Computed values

- trigonal AlCo2Ge2 (space group P-3m1, No. 164): r²SCAN magnitude of the Al quadrupole coupling constant 14.5 MHz, highest Al NQR frequency 4.35 MHz, principal EFG component Vzz at the Ge site -11.2 ×10²¹ V/m², Ge-site field-gradient asymmetry parameter 0.00, magnitude of the Ge quadrupole coupling constant 53.1 MHz, highest Ge NQR frequency 8.85 MHz
- rhombohedral Ru2V2Ge (space group R-3m, No. 166): r²SCAN magnitude of the Ru quadrupole coupling constant 34.1 MHz, highest Ru NQR frequency 10.2 MHz, principal EFG component Vzz at the Ge site 2.11 ×10²¹ V/m², Ge-site field-gradient asymmetry parameter 0.00, magnitude of the Ge quadrupole coupling constant 9.99 MHz, highest Ge NQR frequency 1.67 MHz
- monoclinic GaZn2La8 (space group C2/m, No. 12): r²SCAN magnitude of the Ga quadrupole coupling constant 19.3 MHz, highest Ga NQR frequency 10.5 MHz
- tetragonal Ga2Mo2Ti (space group P4/mbm, No. 127): r²SCAN magnitude of the Mo quadrupole coupling constant 2.11 MHz, highest Mo NQR frequency 0.633 MHz, principal EFG component Vzz at the Ga site -0.86 ×10²¹ V/m², Ga-site field-gradient asymmetry parameter 0.77, magnitude of the Ga quadrupole coupling constant 3.56 MHz, highest Ga NQR frequency 1.95 MHz
- tetragonal BiCu3Pd4 (space group P4/mmm, No. 123): r²SCAN magnitude of the Bi quadrupole coupling constant 168 MHz, highest Bi NQR frequency 28.0 MHz
- orthorhombic Ga3NiSc (space group Pnma, No. 62): r²SCAN magnitude of the Ni quadrupole coupling constant 4.50 MHz, highest Ni NQR frequency 2.37 MHz
- LaPt2GaGe (space group P4/nmm): r²SCAN magnitude of the Ga quadrupole coupling constant 8.99 MHz, highest Ga NQR frequency 4.49 MHz, principal EFG component Vzz at the Ge site -1.48 ×10²¹ V/m², Ge-site field-gradient asymmetry parameter 0.00, magnitude of the Ge quadrupole coupling constant 7.03 MHz, highest Ge NQR frequency 1.17 MHz
- Hf2PdH2 (space group I4/mmm): r²SCAN magnitude of the H quadrupole coupling constant 0.0045 MHz, highest H NQR frequency 0.0034 MHz
- tetragonal ZnPt2Cr (space group I4/mmm, No. 139): r²SCAN magnitude of the Zn quadrupole coupling constant 4.20 MHz, highest Zn NQR frequency 1.26 MHz
- CoRuS4 (space group P21/c): r²SCAN magnitude of the Ru quadrupole coupling constant 37.0 MHz, highest Ru NQR frequency 9.99 MHz
- orthorhombic EuLiSb (space group Pnma, No. 62): r2SCAN+rVV10 magnitude of the Eu quadrupole coupling constant 79.5 MHz, highest Eu NQR frequency 23.0 MHz, principal EFG component Vzz at the Sb site 4.64 ×10²¹ V/m², Sb-site field-gradient asymmetry parameter 0.52, magnitude of the Sb quadrupole coupling constant 60.9 MHz, highest Sb NQR frequency 17.4 MHz
- Cs4HfS4 (space group I-42m): r2SCAN+rVV10 magnitude of the Hf quadrupole coupling constant 126 MHz, highest Hf NQR frequency 27.1 MHz, principal EFG component Vzz at the S site -0.22 ×10²¹ V/m², S-site field-gradient asymmetry parameter 0.37, magnitude of the S quadrupole coupling constant 0.372 MHz, highest S NQR frequency 0.190 MHz
- hexagonal TiHfSc (space group P-6m2, No. 187): r²SCAN magnitude of the Hf quadrupole coupling constant 1224 MHz, highest Hf NQR frequency 262 MHz, principal EFG component Vzz at the Ti site -2.48 ×10²¹ V/m², Ti-site field-gradient asymmetry parameter 0.00, magnitude of the Ti quadrupole coupling constant 14.8 MHz, highest Ti NQR frequency 3.17 MHz
- tetragonal MnSrCl4 (space group I41/amd, No. 141): r2SCAN+U+rVV10 magnitude of the Mn quadrupole coupling constant 25.3 MHz, highest Mn NQR frequency 7.59 MHz, principal EFG component Vzz at the Cl site 6.37 ×10²¹ V/m², Cl-site field-gradient asymmetry parameter 0.64, magnitude of the Cl quadrupole coupling constant 12.6 MHz, highest Cl NQR frequency 6.71 MHz
- LaBSe3 (space group P21/c): r²SCAN magnitude of the B quadrupole coupling constant 1.93 MHz, highest B NQR frequency 0.970 MHz
- CaMgGe2 (space group Pnma): r²SCAN magnitude of the Mg quadrupole coupling constant 3.13 MHz, highest Mg NQR frequency 0.865 MHz
- tetragonal Sn2AgPdLa (space group I-4m2, No. 119): r²SCAN magnitude of the Pd quadrupole coupling constant 13.4 MHz, highest Pd NQR frequency 4.01 MHz, principal EFG component Vzz at the Ag site -0.93 ×10²¹ V/m², Ag-site field-gradient asymmetry parameter 0.00, principal EFG component Vzz at the Sn site 9.77 ×10²¹ V/m², Sn-site field-gradient asymmetry parameter 0.22
- tetragonal AuLiCs2Cl6 (space group I4/mmm, No. 139): r2SCAN+rVV10 magnitude of the Li quadrupole coupling constant 0.317 MHz, highest Li NQR frequency 0.159 MHz
- monoclinic InAu4Pd (space group C2/m, No. 12): r²SCAN magnitude of the In quadrupole coupling constant 76.8 MHz, highest In NQR frequency 12.8 MHz
- tetragonal CeLiOTe (space group P4/nmm, No. 129): r²SCAN magnitude of the O quadrupole coupling constant 0.191 MHz, highest O NQR frequency 0.053 MHz, principal EFG component Vzz at the Te site 2.60 ×10²¹ V/m², Te-site field-gradient asymmetry parameter 0.54
- tetragonal BiGaPd5 (space group P4/mmm, No. 123): r²SCAN magnitude of the Bi quadrupole coupling constant 274 MHz, highest Bi NQR frequency 45.6 MHz
- Sr2Mg3Au4Al (space group P-4m2): r²SCAN magnitude of the Al quadrupole coupling constant 4.54 MHz, highest Al NQR frequency 1.36 MHz
- LiCr2AsO6 (space group R3): r2SCAN+U magnitude of the As quadrupole coupling constant 8.72 MHz, highest As NQR frequency 4.36 MHz
- HfZr2FeCu2Al3 (space group Amm2): r²SCAN magnitude of the Cu quadrupole coupling constant 23.7 MHz, highest Cu NQR frequency 12.0 MHz
- tetragonal Sn2CoSc2 (space group I41/amd, No. 141): r²SCAN magnitude of the Co quadrupole coupling constant 35.8 MHz, highest Co NQR frequency 7.66 MHz, principal EFG component Vzz at the Sn site -15.1 ×10²¹ V/m², Sn-site field-gradient asymmetry parameter 0.33
- monoclinic NpNaCsTe3 (space group P21/m, No. 11): r2SCAN+rVV10 magnitude of the Na quadrupole coupling constant 0.352 MHz, highest Na NQR frequency 0.192 MHz
- hexagonal Co6MgAs3P (space group P-6m2, No. 187): r²SCAN magnitude of the As quadrupole coupling constant 57.1 MHz, highest As NQR frequency 31.7 MHz, principal EFG component Vzz at the P site -0.91 ×10²¹ V/m², P-site field-gradient asymmetry parameter 0.18
- orthorhombic FeLa3SrLiO8 (space group Amm2, No. 38): r2SCAN+U magnitude of the Sr quadrupole coupling constant 25.3 MHz, highest Sr NQR frequency 4.21 MHz, principal EFG component Vzz at the Fe site 5.99 ×10²¹ V/m², Fe-site field-gradient asymmetry parameter 0.10
- SrAlTcO5 (space group C2/c): r²SCAN magnitude of the Al quadrupole coupling constant 2.50 MHz, highest Al NQR frequency 0.749 MHz, principal EFG component Vzz at the Tc site 3.51 ×10²¹ V/m², Tc-site field-gradient asymmetry parameter 0.66, magnitude of the Tc quadrupole coupling constant 10.9 MHz, highest Tc NQR frequency 1.76 MHz
- NaInGeTe4 (space group I-4): r2SCAN+rVV10 magnitude of the In quadrupole coupling constant 179 MHz, highest In NQR frequency 29.8 MHz, principal EFG component Vzz at the Ge site 0.75 ×10²¹ V/m², Ge-site field-gradient asymmetry parameter 0.00, magnitude of the Ge quadrupole coupling constant 3.54 MHz, highest Ge NQR frequency 0.590 MHz
- rhombohedral NbTa3S8 (space group R-3m, No. 166): r2SCAN+rVV10 magnitude of the Nb quadrupole coupling constant 50.4 MHz, highest Nb NQR frequency 8.41 MHz
- triclinic C17H13BrN4O2S (space group P-1, No. 2): r2SCAN+rVV10 magnitude of the Br quadrupole coupling constant 536 MHz, highest Br NQR frequency 268 MHz